Calculated properties

Formula & Case & Functional & Remark & Longitudinal sound speed along c at open circuit [km/s] \\
\hline
wurtzite-type AlN with calcium substituted on 12.5% and tin on 12.5% of the cation sites & stress-free, Al36Ca6Sn6N48 SQS supercell, one configuration & DFT (LDA) & - & 8.83 \\
wurtzite-type AlN with zinc substituted on 4.17% and titanium on 4.17% of the cation sites & stress-free, Al44Zn2Ti2N48 SQS supercell, one configuration & DFT (r2SCAN) & - & 10.62 \\
wurtzite AlN with La on 33.3% of the cation sites & (0001) film at -1% biaxial strain, one quasi-random Al32La16N48 cell & r2SCAN+rVV10 & not checked against measurements & 7.12 \\
wurtzite-type AlN with indium substituted on 33.3% of the cation sites & stress-free, Al32In16N48 SQS supercell, one configuration & DFT (r2SCAN) & - & 8.45 \\
wurtzite-type GaN with scandium substituted on 33.3% of the cation sites & (0001) film, in-plane biaxial strain +1%, a single quasi-random Ga32Sc16N48 configuration & r2SCAN+rVV10 & not checked against measurements & 6.96 \\
wurtzite-type ZnO with beryllium substituted on 25% of the cation sites & (0001) film, in-plane biaxial strain -1%, a single quasi-random Zn36Be12O48 configuration & DFT (r2SCAN) & not checked against measurements & 6.89 \\
wurtzite-type AlN with gadolinium substituted on 33.3% of the cation sites & (0001) film, in-plane biaxial strain +2%, a single quasi-random Al32Gd16N48 configuration & DFT (LDA) & not checked against measurements & 6.77 \\
wurtzite-type GaN with calcium substituted on 12.5% and hafnium on 12.5% of the cation sites & stress-free, Ga36Ca6Hf6N48 SQS supercell, one configuration & DFT (r2SCAN) & not checked against measurements & 6.52 \\
wurtzite Al0.75Sc0.25N with Ca on 4.17% of the cation sites and O on 4.17% of the anion sites & stress-free, one quasi-random Al34Sc12Ca2N46O2 cell & DFT (LDA) & - & 8.87 \\
wurtzite-type GaN with lithium substituted on 4.17% and hafnium on 8.33% of the cation sites & stress-free, Ga42Hf4Li2N48 SQS supercell, one configuration & r2SCAN+rVV10 & not checked against measurements & 7.32 \\
wurtzite-type Al0.67Sc0.33N with magnesium substituted on 8.33% and silicon on 8.33% of the cation sites & stress-free, Al24Sc16Si4Mg4N48 SQS supercell, one configuration & DFT (r2SCAN) & - & 8.62 \\
wurtzite AlN with Ga on 8.33% of the cation sites and Gd on 8.33% of the cation sites & stress-free, one quasi-random Al40Ga4Gd4N48 cell & DFT-PBEsol & - & 9.02 \\